Calculated properties

monoclinic Hf2VTe6 (C2/m) by PBEsol+DMFT -> maximum PM-phase persistent d-shell moment 1.954 Bohr magnetons, instantaneous d-shell moment (maximum over sites) 2.484 Bohr magnetons, quasiparticle mass enhancement 2.744
monoclinic Hf8Ni4AsP3 (Cm) by PBEsol+DMFT -> maximum PM-phase persistent d-shell moment 0.067 Bohr magnetons, instantaneous d-shell moment (maximum over sites) 1.052 Bohr magnetons, quasiparticle mass enhancement 1.074
tetragonal YRh2Sn(100) surface (I4/mmm), 4.5-Å-thick slab by PBEsol+DMFT -> maximum PM-phase persistent d-shell moment 0.032 Bohr magnetons, instantaneous d-shell moment (maximum over sites) 1.150 Bohr magnetons, quasiparticle mass enhancement 1.097
VCo3Ga2 (P4/mmm), (110) surface, 3.8 Å film by PBEsol+DMFT -> maximum PM-phase persistent d-shell moment 1.324 Bohr magnetons, instantaneous d-shell moment (maximum over sites) 1.912 Bohr magnetons, quasiparticle mass enhancement 3.247
Fe3Sn, (10-10)-oriented slab, thickness ≈ 9 Å, Ga substituted for the outermost Sn by PBEsol+DMFT -> maximum PM-phase persistent d-shell moment 2.328 Bohr magnetons, instantaneous d-shell moment (maximum over sites) 2.633 Bohr magnetons
C38-type manganese aluminum germanide, magnesium atom occupying an aluminum lattice site (MgAl), substitution level 1/8 by PBEsol+DMFT -> maximum PM-phase persistent d-shell moment 1.980 Bohr magnetons, instantaneous d-shell moment (maximum over sites) 2.591 Bohr magnetons
monoclinic RuZnO4(001) surface (P2/c), 7.5-Å-thick slab by PBEsol+DMFT -> maximum PM-phase persistent d-shell moment 1.383 Bohr magnetons, instantaneous d-shell moment (maximum over sites) 2.065 Bohr magnetons
monoclinic CaCr2Se4 (P2/m), titanium atom occupying a chromium lattice site (TiCr) (site 2 of 2), substitution level 1/8 by PBEsol+DMFT -> maximum PM-phase persistent d-shell moment 3.260 Bohr magnetons, instantaneous d-shell moment (maximum over sites) 3.460 Bohr magnetons
trigonal Ta3Mn7FeAl (P3m1) by PBEsol+DMFT -> maximum PM-phase persistent d-shell moment 0.810 Bohr magnetons, instantaneous d-shell moment (maximum over sites) 2.156 Bohr magnetons
tetragonal MgFeRh4Al2 (P4/mmm), silicon atom occupying an aluminum lattice site (SiAl) (site 1 of 2), substitution level 1/8 by PBEsol+DMFT -> maximum PM-phase persistent d-shell moment 2.982 Bohr magnetons, instantaneous d-shell moment (maximum over sites) 3.114 Bohr magnetons
monoclinic Na3SbCo2O6 (C2/m) by PBEsol+DMFT -> maximum PM-phase persistent d-shell moment 2.878 Bohr magnetons, instantaneous d-shell moment (maximum over sites) 2.900 Bohr magnetons
Ti2ZrMoSe8, neutral titanium-site vacancy (VTi) in a sheet, 24-atom supercell by PBEsol+DMFT -> maximum PM-phase persistent d-shell moment 0.159 Bohr magnetons, instantaneous d-shell moment (maximum over sites) 1.783 Bohr magnetons
tetragonal MnGaGe (P4/nmm) by PBEsol+DMFT -> maximum PM-phase persistent d-shell moment 1.827 Bohr magnetons, instantaneous d-shell moment (maximum over sites) 2.520 Bohr magnetons
trigonal LaVN2(10-10) surface (P3_121), 6.4-Å-thick slab by PBEsol+DMFT -> maximum PM-phase persistent d-shell moment 0.678 Bohr magnetons, instantaneous d-shell moment (maximum over sites) 1.776 Bohr magnetons
cubic Mn3CoSi (P2_13) by PBEsol+DMFT -> maximum PM-phase persistent d-shell moment 1.444 Bohr magnetons, instantaneous d-shell moment (maximum over sites) 2.410 Bohr magnetons, quasiparticle mass enhancement 3.139
Cr3Si-type V3Ni, antimony atom occupying a nickel lattice site (Sb_Ni), 25% Sb substitution by PBEsol+DMFT -> maximum PM-phase persistent d-shell moment 0.378 Bohr magnetons, instantaneous d-shell moment (maximum over sites) 1.932 Bohr magnetons
D03 Fe3Ga (Fm-3m) by PBEsol+DMFT -> maximum PM-phase persistent d-shell moment 2.353 Bohr magnetons, instantaneous d-shell moment (maximum over sites) 2.630 Bohr magnetons
tetragonal SrNi2Ge2(101) surface (I4/mmm), 3.8-Å-thick slab by PBEsol+DMFT -> maximum PM-phase persistent d-shell moment 0.048 Bohr magnetons, instantaneous d-shell moment (maximum over sites) 0.983 Bohr magnetons, quasiparticle mass enhancement 1.122
Cu3Au-type MnPt3, cobalt atom occupying a manganese lattice site (CoMn), 11.1% Co substitution by PBEsol+DMFT -> maximum PM-phase persistent d-shell moment 3.892 Bohr magnetons, instantaneous d-shell moment (maximum over sites) 4.007 Bohr magnetons
Co7Ni2 (P-31m) by PBEsol+DMFT -> maximum PM-phase persistent d-shell moment 0.971 Bohr magnetons, instantaneous d-shell moment (maximum over sites) 1.659 Bohr magnetons
cubic Mn23C6 (Fm-3m) by PBEsol+DMFT -> maximum PM-phase persistent d-shell moment 2.679 Bohr magnetons, instantaneous d-shell moment (maximum over sites) 3.085 Bohr magnetons
hexagonal Pd3In (P6_3/mmc) by PBEsol+DMFT -> maximum PM-phase persistent d-shell moment 0.019 Bohr magnetons, instantaneous d-shell moment (maximum over sites) 0.669 Bohr magnetons, quasiparticle mass enhancement 1.038
cubic CrMn2Co (Fm-3m) by PBEsol+DMFT -> maximum PM-phase persistent d-shell moment 2.953 Bohr magnetons, instantaneous d-shell moment (maximum over sites) 3.300 Bohr magnetons
CaNi2In2 (C2/m), (001) surface, 9.7 Å film by PBEsol+DMFT -> maximum PM-phase persistent d-shell moment 0.081 Bohr magnetons, instantaneous d-shell moment (maximum over sites) 0.939 Bohr magnetons, quasiparticle mass enhancement 1.237
tetragonal CrN (chromium nitride) (I4/mmm), antimony atom occupying a chromium lattice site (SbCr), substitution level 1/16 by PBEsol+DMFT -> maximum PM-phase persistent d-shell moment 2.897 Bohr magnetons, instantaneous d-shell moment (maximum over sites) 3.126 Bohr magnetons
tetragonal ScTiO(110) surface (P4/nmm), 6.6-Å-thick slab by PBEsol+DMFT -> maximum PM-phase persistent d-shell moment 0.386 Bohr magnetons, instantaneous d-shell moment (maximum over sites) 1.672 Bohr magnetons, quasiparticle mass enhancement 1.272
trigonal La3CoGa3Ge2 (P31m), neutral native gallium interstitial (Ga_i), 27-atom supercell by PBEsol+DMFT -> maximum PM-phase persistent d-shell moment 0.387 Bohr magnetons, instantaneous d-shell moment (maximum over sites) 1.489 Bohr magnetons
Zr3CrAl2C2 (P3m1), Mn substituting for Cr, 1 in 4 by PBEsol+DMFT -> maximum PM-phase persistent d-shell moment 1.904 Bohr magnetons, instantaneous d-shell moment (maximum over sites) 2.630 Bohr magnetons
Mn4Co8Al2SnSi (C2/m) by PBEsol+DMFT -> maximum PM-phase persistent d-shell moment 3.357 Bohr magnetons, instantaneous d-shell moment (maximum over sites) 3.547 Bohr magnetons
tetragonal SrRh4P3 (P4/mmm), neutral strontium-site vacancy (VSr), 32-atom supercell by PBEsol+DMFT -> maximum PM-phase persistent d-shell moment 0.046 Bohr magnetons, instantaneous d-shell moment (maximum over sites) 1.207 Bohr magnetons
tetragonal BaFeCoP2(100) surface (I-4m2), 7.4-Å-thick slab by PBEsol+DMFT -> maximum PM-phase persistent d-shell moment 1.461 Bohr magnetons, instantaneous d-shell moment (maximum over sites) 2.079 Bohr magnetons, quasiparticle mass enhancement 2.698
ScCoFeGe2 (I-4m2) by PBEsol+DMFT -> maximum PM-phase persistent d-shell moment 0.322 Bohr magnetons, instantaneous d-shell moment (maximum over sites) 1.749 Bohr magnetons